Simulation summary

Sc5S6 [C2/m, no. 12] by PET-OMat-S (machine-learned potential) → formation energy -1.96 eV atom⁻¹
SrMg2Bi2O8 [R-3, no. 148] by MACE-MPA-0 (machine-learned potential) → average volume per atom 14.8 Å³ per atom
MgZrAu [P4/nmm, no. 129] by HISS → average volume per atom 20.3 Å³ per atom
Ru2NiAl2 [I4mm, no. 107] by r²SCAN → a-axis lattice constant 2.956 Å, lattice constant c 14.65 Å, mass density 8.170 g/cm^3, mean NN distance 2.535 Å
In5GaN5As [Cm], -1% biaxial strain in the (001) plane by PBEsol → calculated VBM–CBM gap 0.00 eV
Ag3Ir2Co5 [P3m1, no. 156] by v2-sregTM → D(E) averaged from about 0.2 eV below to about 0.2 eV above EF 0.870 states/eV per atom, electron spin polarization in an energy window around EF -26.39 %, maximum local spin moment 1.818 Bohr magnetons
MoIr3 [I4/mmm, no. 139] by SevenNet-0 (machine-learned potential) → bulk elastic modulus 315 GPa
Co2VSi2 [I4/mmm, no. 139] by LDA → lowest q = 0 optical phonon frequency ν_opt (minus sign if imaginary) 135.4 cm^-1